r2SCAN+rVV10 run on CsS3SiTl (P-1, #2) finished: electron mass (at 13° from the normal to the ac plane) = 0.69 m_e, electron mass (at 14° from [111]) = 1.5 m_e, electron mass (at 8° from [10−1]) = 2.3 m_e
r²SCAN run on ILiMnO6 (P312, #149) finished: electron mass (in the ab plane) = 1.8 m_e, electron mass (along c) = 9.5 m_e
r2SCAN+U run on O3SiV (C2/c, #15) finished: electron mass (at 17° from [10−1]) = 0.43 m_e, electron mass (along b) = 0.46 m_e, electron mass (at 19° from [101]) = 0.53 m_e
r2SCAN+rVV10 run on Cl2RbTl (P4/mmm, #123) finished: electron mass (in the ab plane) = 0.37 m_e, electron mass (along c) = 0.21 m_e
r2SCAN+rVV10 run on KGdBeSe3 (Cmcm) finished: electron mass (along a) = 0.55 m_e, electron mass (along b) = 1.0 m_e, electron mass (along c) = 1.3 m_e
r²SCAN run on CrLi4O6Pt (C2, #5) finished: electron mass (at 2° from c) = 3.5 m_e, electron mass (at 2° from the normal to the bc plane) = 5.8 m_e, electron mass (along b) = 6.0 m_e
r²SCAN run on F6NaPbRb (P312, #149) finished: electron mass (in the ab plane) = 1.3 m_e, electron mass (along c) = 1.5 m_e
r2SCAN+rVV10 run on F2HgN2 (C2/m, #12) finished: electron mass (along b) = 0.65 m_e, electron mass (at 4° from a) = 0.66 m_e, electron mass (at 4° from the normal to the ab plane) = 8.8 m_e
r2SCAN+rVV10 run on La3NSe3 (P2_1/c, #14) finished: electron mass (at 17° from a) = 0.71 m_e, electron mass (at 17° from the normal to the ab plane) = 0.98 m_e, electron mass (along b) = 1.1 m_e
r2SCAN+U+rVV10 run on VHBr4 (C2/c) finished: electron mass (at 21° from [10−1]) = 3.9 m_e, electron mass (at 16° from [101]) = 32 m_e
r2SCAN+rVV10 run on BeCsTe3Y (Cmcm, #63) finished: electron mass (along a) = 0.24 m_e, electron mass (along c) = 1.2 m_e, electron mass (along b) = 1.7 m_e
r2SCAN+rVV10 run on KNa2RbTe2 (P4mm, #99) finished: electron mass (in the ab plane) = 0.26 m_e, electron mass (along c) = 0.24 m_e